First-principles data

When P on Si's site next to a vacancy of C in 3C-SiC (space group F-43m) (3C polytype, charge 0, spin 1/2, about Cs symmetry, nucleus: C with 4 Si at 1.88 to 1.91 Å, 4.79 Å from the atom with the most spin, mean of 2 alike) is calculated with r²SCAN on HSE06 geometries (remark: in a test radical the isotropic part was over 25% off the all-electron value), the isotropic ¹³C hyperfine coupling a is 36.8 MHz and the axial ¹³C hyperfine coupling b (A∥ = a + 2b) is 2.89 MHz.
We ran DD-PBE0 on HSE06 geometries on a Pt substitutional (Pt_C) in carbon (C) (space group Fd3̄m, #227) (charge -2, spin 1, about C3v symmetry, nucleus: C with 4 C at 1.52 to 1.55 Å, 3.94 Å from the atom with the most spin, mean of 6 alike) (remark: the ground state is unsure) and found that its isotropic ¹³C hyperfine coupling a is 22.7 MHz, its axial ¹³C hyperfine coupling b (A∥ = a + 2b) is 1.52 MHz and its net spin on the atom (in its Voronoi cell) is 0.028 electrons.